Relaxed structures from a DFT study of the reaction As-As + HF → As-F + H-As of one molecule with one As-As bond in amorphous As2Se3

They can include metastable forms, forms that only their symmetry keeps from distorting, and reference structures, such as a clean host or a free molecule. Many lattices were held, and may come from another functional. Learned potentials proposed many of the starting structures, and made any amorphous part.

A cell of the film with the gas or its products, at a minimum along the reaction's path (42 As, 1 F, 1 H and 63 Se atoms), relaxed in r2SCAN+rVV10:
107
Lattice="14.5359 -0.3876 0.4641 -0.3827 14.5631 0.4318 0.491 0.4593 14.5734" pbc="T T T"
Se 4.6 5.941 0.426
As 11.48 2.112 0.523
As 1.422 10.339 0.527
Se 1.316 1.62 0.713
As 2.336 14.214 0.848
As 7.224 1.105 1.246
Se 1.4 8.001 1.198
Se 11.383 6.748 1.578
As 6.422 12.04 1.578
Se 8.706 12.854 1.577
Se 5.836 2.891 2.1
As 5.845 8.582 2.1
As 12.712 8.674 2.303
As 12.899 5.02 2.389
Se 2.852 11.045 2.37
As 9.166 3.757 2.514
Se 1.892 4.855 2.501
Se 7.674 7.071 2.608
Se 10.837 10.205 2.616
Se 5.428 13.958 2.684
As 2.102 2.4 2.838
As 4.214 5.481 2.761
As 12.603 11.922 2.776
Se 8.736 1.443 3.104
Se 11.409 3.416 3.42
Se 6.41 10.514 3.47
Se 4.096 7.767 3.565
Se 11.607 13.88 3.712
As 1.188 11.127 4.116
Se 1.116 13.539 4.332
Se 14.578 1.955 4.549
Se 13.401 8.202 4.557
As 6.995 6.49 4.862
As 1.009 4.13 5.446
As 11.383 7.134 5.357
Se 8.78 4.976 5.456
Se 9.105 11.562 5.563
Se 8.013 8.49 5.77
Se 2.768 10.341 5.794
As 4.758 12.682 5.923
Se 3.142 3.019 5.972
Se 6.694 14.149 6.018
Se 10.285 0.252 6.146
Se 12.487 5.098 6.114
As 12.098 13.876 6.09
H 1.226 0.602 6.151
As 11.336 11.532 6.436
Se 1.151 7.149 6.586
As 1.204 13.682 6.736
Se 4.613 6.054 7.023
Se 3.505 14.287 7.145
Se 10.603 2.334 7.154
Se 13.882 10.258 7.407
As 7.808 12.51 7.37
Se 11.192 8.126 7.544
Se 5.818 11.13 7.527
Se 8.393 5.418 7.727
As 1.498 9.956 7.818
As 8.822 7.829 7.922
Se 5.564 2.433 8.082
Se 14.527 3.371 8.07
As 13.702 5.64 8.107
As 3.246 3.174 8.396
As 2.652 6.53 8.371
As 5.813 7.286 8.722
F 1.962 11.476 8.704
Se 11.067 11.985 8.791
Se 3.757 8.629 9.045
Se 1.812 1.271 9.098
As 12.774 10.403 9.547
As 10.442 1.963 9.563
Se 7.187 14.379 9.659
Se 11.392 4.178 9.852
As 6.448 1.729 10.2
Se 5.499 5.443 10.232
As 7.884 10.827 10.156
Se 8.445 3.121 10.312
Se 14.154 11.986 10.845
Se 0.396 4.658 10.862
As 1.677 9.386 11.072
As 1.051 2.339 11.174
Se 9.843 10.087 11.39
Se 6.427 9.42 11.54
As 7.086 12.871 11.513
Se 8.842 6.564 11.554
As 3.921 0.633 11.68
Se 3.086 11.313 11.658
Se 3.284 2.996 11.775
Se 12.301 13.012 11.854
As 12.588 4.255 11.99
Se 2.751 7.565 12.153
As 6.576 6.114 12.264
Se 9.071 13.777 12.507
Se 12.238 2.009 12.728
As 8.411 8.647 12.723
Se 6.763 3.841 13.005
Se 14.453 9.048 13.259
Se 1.635 14.25 13.353
Se 5.24 0.653 13.722
Se 3.907 10.691 13.73
As 0.933 7.494 13.784
As 11.96 11.725 13.892
As 9.438 12.03 14.107
As 5.017 3.967 14.683
Se 10.111 4.071 14.726
Se 13.807 4.141 14.987
Se 12.88 13.502 15.214

A cell of the film after the reaction (42 As, 1 F, 1 H and 63 Se atoms), relaxed in r2SCAN+rVV10:
107
Lattice="14.5359 -0.3876 0.4641 -0.3827 14.5631 0.4318 0.491 0.4593 14.5734" pbc="T T T"
Se 4.635 5.927 0.424
As 11.488 2.125 0.509
As 1.449 10.352 0.546
Se 1.296 1.647 0.731
As 2.28 14.227 0.812
As 7.24 1.092 1.228
Se 1.44 8.018 1.222
Se 8.725 12.889 1.433
As 6.451 12.032 1.514
Se 11.348 6.728 1.594
Se 5.855 2.871 2.102
As 5.899 8.564 2.075
As 12.682 8.665 2.271
As 12.906 5.026 2.364
Se 2.889 11.063 2.378
As 9.186 3.735 2.53
Se 1.915 4.87 2.513
Se 10.812 10.209 2.524
Se 7.73 7.061 2.613
As 12.6 11.897 2.684
Se 5.497 13.919 2.691
As 2.119 2.414 2.846
As 4.245 5.476 2.759
Se 8.765 1.411 3.078
Se 11.446 3.401 3.404
Se 6.47 10.514 3.415
Se 4.155 7.769 3.558
Se 11.629 13.849 3.651
As 1.24 11.136 4.135
Se 1.178 13.55 4.357
Se 13.363 8.276 4.545
Se 14.603 1.963 4.568
As 7.02 6.486 4.856
As 11.376 7.156 5.357
As 1.051 4.127 5.467
Se 8.807 4.975 5.465
Se 9.055 11.657 5.597
Se 7.987 8.494 5.812
Se 2.821 10.356 5.812
Se 10.35 0.26 6.046
Se 3.133 2.943 6.031
As 12.143 13.815 6.022
Se 12.526 5.131 6.08
As 4.789 12.76 6.065
H 1.172 0.551 6.222
Se 6.668 14.288 6.21
As 11.31 11.499 6.394
Se 1.188 7.162 6.571
As 1.16 13.629 6.764
Se 4.63 6.021 7.029
Se 10.744 2.324 7.072
Se 3.425 14.251 7.313
Se 13.88 10.187 7.38
As 7.875 12.642 7.48
Se 11.18 8.113 7.56
Se 8.384 5.386 7.734
Se 5.898 11.212 7.651
As 1.512 9.926 7.804
As 8.811 7.797 7.948
Se 14.542 3.412 8.085
As 13.719 5.681 8.081
Se 5.531 2.385 8.174
As 3.229 3.183 8.445
As 2.675 6.529 8.367
As 5.841 7.273 8.717
F 1.934 11.449 8.715
Se 11.095 11.987 8.751
Se 3.788 8.624 9.041
Se 1.768 1.318 9.21
As 10.596 1.88 9.455
As 12.799 10.424 9.528
Se 11.34 4.141 9.812
Se 6.248 13.989 9.879
Se 5.568 5.421 10.22
As 7.797 10.834 10.196
As 6.35 1.655 10.312
Se 8.5 2.826 10.29
Se 14.197 12.033 10.774
Se 0.312 4.762 10.85
As 1.715 9.374 11.086
As 0.995 2.467 11.25
Se 9.828 10.065 11.322
Se 6.407 9.274 11.474
Se 8.909 6.534 11.586
As 3.872 0.814 11.681
Se 3.09 11.33 11.667
Se 3.217 3.171 11.832
As 6.988 12.691 11.771
Se 12.352 13.087 11.759
As 12.506 4.284 11.973
Se 2.814 7.574 12.178
As 6.626 6.091 12.262
Se 9.025 13.847 12.306
Se 12.218 2.031 12.707
As 8.429 8.632 12.693
Se 6.807 3.821 13.001
Se 14.488 9.017 13.273
Se 1.582 14.349 13.306
Se 5.192 0.724 13.73
Se 3.926 10.722 13.739
As 0.997 7.487 13.81
As 11.964 11.78 13.763
As 9.449 12.118 13.934
As 5.054 3.946 14.676
Se 10.105 4.072 14.738
Se 13.793 4.175 14.938
Se 12.875 13.52 15.144

A cell of the film after the gas was taken out (42 As and 63 Se atoms), relaxed in r2SCAN+rVV10:
105
Lattice="14.5359 -0.3876 0.4641 -0.3827 14.5631 0.4318 0.491 0.4593 14.5734" pbc="T T T"
Se 4.519 5.96 0.394
As 11.461 2.157 0.469
As 1.538 10.429 0.46
Se 1.273 1.649 0.639
As 2.304 14.248 0.814
Se 1.48 8.098 1.145
As 7.223 1.147 1.203
As 6.43 12.069 1.51
Se 8.697 12.926 1.472
Se 11.337 6.769 1.615
Se 5.844 2.938 2.054
As 5.821 8.603 2.056
As 12.89 5.037 2.331
As 12.692 8.681 2.314
Se 2.993 11.111 2.31
As 9.165 3.779 2.485
Se 1.83 4.87 2.499
Se 7.601 7.031 2.546
Se 10.804 10.212 2.523
Se 5.428 13.986 2.622
As 4.156 5.505 2.736
As 2.086 2.413 2.758
As 12.553 11.936 2.769
Se 8.723 1.466 3.075
Se 11.42 3.4 3.339
Se 6.547 10.513 3.383
Se 4.084 7.797 3.556
Se 11.532 13.857 3.733
As 1.236 10.886 3.952
Se 14.594 1.805 4.488
Se 0.716 13.207 4.476
Se 13.318 8.264 4.605
As 6.933 6.468 4.811
As 11.318 7.124 5.346
As 0.948 3.989 5.426
Se 8.702 4.943 5.41
Se 8.025 8.458 5.657
Se 9.251 11.414 5.659
Se 2.645 10.249 5.82
As 4.817 12.493 5.762
Se 6.743 13.98 5.867
Se 3.063 2.863 5.982
Se 12.395 5.053 6.042
As 12.084 13.885 6.099
Se 10.221 0.153 6.168
Se 1.075 6.974 6.45
As 11.492 11.495 6.521
As 1.168 13.551 6.794
Se 4.498 6.039 6.995
Se 10.415 2.294 7.077
Se 3.489 14.03 7.099
As 7.836 12.429 7.349
Se 5.854 11.008 7.4
Se 11.132 8.076 7.556
Se 8.287 5.429 7.671
As 1.59 11.298 7.692
As 8.731 7.839 7.856
Se 14.052 9.712 7.858
Se 14.375 3.22 7.989
As 13.654 5.533 8.025
Se 5.465 2.384 8.066
As 2.506 6.53 8.295
As 3.148 3.111 8.386
As 5.649 7.367 8.656
Se 11.199 12.034 8.839
Se 3.563 8.679 8.871
Se 1.717 1.213 9.122
As 10.368 1.956 9.486
Se 7.001 14.309 9.62
Se 11.31 4.17 9.768
As 12.727 10.326 9.752
As 7.808 10.847 10.138
As 6.365 1.697 10.182
Se 5.417 5.508 10.167
Se 8.369 3.082 10.282
Se 0.343 4.631 10.781
Se 14.237 11.85 10.936
As 1.708 9.439 10.975
As 0.984 2.325 11.184
Se 9.782 10.094 11.316
Se 8.777 6.571 11.512
Se 6.373 9.405 11.506
Se 3.202 11.322 11.543
As 7.083 12.882 11.536
As 3.878 0.64 11.64
Se 3.228 2.998 11.741
As 12.53 4.263 11.896
Se 12.446 13.064 11.858
Se 2.734 7.601 12.075
As 6.498 6.158 12.205
Se 9.144 13.79 12.361
Se 12.16 2.037 12.666
As 8.37 8.655 12.681
Se 6.685 3.881 12.936
Se 14.529 9.179 13.242
Se 1.62 14.215 13.331
Se 4.005 10.73 13.631
Se 5.205 0.677 13.682
As 0.961 7.601 13.753
As 12 11.787 13.884
As 9.471 12.086 14.015
As 4.98 3.986 14.656
Se 10.068 4.095 14.691
Se 13.773 4.199 14.895
Se 12.858 13.566 15.233
